Ni8Cu [I4/mmm, No. 139], transition: Curie; r2SCAN linear response; linear-response mean-field estimate of the Curie point: 792 K; θCW (linear response): 791 K; linear-response magnon bandwidth W: 906 meV
Fe4CoNi [P-3m1, No. 164], transition: Curie; r2SCAN linear response; linear-response mean-field estimate of the Curie point: 2694 K; θCW (linear response): 2224 K; linear-response magnon bandwidth W: 1267 meV
cubic BaFeO3 [Pm-3m, No. 221], transition: Curie; r2SCAN linear response; linear-response mean-field estimate of the Curie point: 780 K; θCW (linear response): 780 K